Simulation summary

CoPdSi2 in P21, (001)-oriented surface, 13.8-Å-thick slab
functional: GGA-PBEsol
γ_surf: 1.46 J/m2

Li3N in P6/mmm, neutral Li vacancy (6-fold site), 32-atom cell
functional: DFT-LDA
remark: doubtful
net spin magnetisation per cell: 0.905 μ_B

ordered In0.5Al0.375Ga0.125S0.25Se0.75 in P3m1
functional: PBE+D3(BJ)
harmonic mean of the directional hole effective masses: 0.321 m_e

MgO in Fm-3m, (001) surface, 8.5 Å film
functional: rigid-ion Morse (force field)
γ_surf: 1.11 J/m2
expt.: surface energy = 1.2 J/m² ((001) face, extrapolated to 0 K, cleavage or contact angle)

ordered WS0.5Se1.5 in C2/m
functional: r2SCAN+D3(BJ)
a: 26.43 Å
unit-cell parameter b: 3.266 Å
c: 5.652 Å
mass density: 8.855 g/cm^3
mean nearest-neighbour (NN) spacing: 2.466 Å
β angle of the conventional unit cell: 101.9 °

KIn2Ga in F-43m
functional: TPSS
E_f: 0.05 eV/atom

η-MgZn2, point defect Pb_{Mg}, substituted fraction x = 1/12
functional: PET-OMAD-S (machine-learned potential)
energy of substitution: 0.90 eV

Pb2TiVO6 in P4/mmm
functional: DFT-LDA
D(E) averaged from about 0.4 eV below to about 0.4 eV above EF: 0.257 states/eV per atom
VRH shear modulus G: 104.0 GPa
E_Hill: 268.2 GPa
elastic stiffness coefficient c11: 354.9 GPa
elastic stiffness coefficient c12: 141.0 GPa
elastic stiffness coefficient c13: 144.2 GPa

HfTi2N3 in P-3m1, point defect Vac_{N}[0] (next to 6 Ti), 24 atoms/cell
functional: GGA-PBE
D(E) averaged from about 0.4 eV below to about 0.4 eV above EF: 0.409 states/eV per atom

In3P2As in I-4m2, neutral As-on-In antisite (next to 4 P), 30-atom cell
functional: GGA-PBE
mean radial displacement of the defect's first coordination shell (positive outward): -0.029 Å
largest displacement of a host atom: 0.029 Å

WGeSi in I4mm, point defect H_{i}[0], 27 atoms/cell
functional: GGA-PBEsol
largest displacement of a host atom: 0.151 Å

TiPdSi2 in Pmc21
functional: GGA-PBEsol
E_f: -0.56 eV/atom